Task: estimate the DFT-r2SCAN result for Al7 Ga4 Sr3 (C2/m, no. 12).
Answer: energy width ΔE of the hyperbolic window 0.00 eV and ⟨ε2^inter⟩ (800–2500 nm) 51

Task: estimate the DFT-r2SCAN result for Ca1 Ir2 Sb2 (P4/nmm, no. 129).
Answer: energy width ΔE of the hyperbolic window 0.00 eV and ⟨ε2^inter⟩ (800–2500 nm) 30

Q: What does DFT-r2SCAN give for Ga1 Mg1 Sn2 (P4/mmm, no. 123)?
A: The energy width ΔE of the hyperbolic window is 0.00 eV and the ⟨ε2^inter⟩ (800–2500 nm) is 70.

Task: estimate the r2SCAN+rVV10 result for Pd3 Rh1 Te8 (C2/m, no. 12).
Answer: energy width ΔE of the hyperbolic window 0.00 eV and ⟨ε2^inter⟩ (800–2500 nm) 49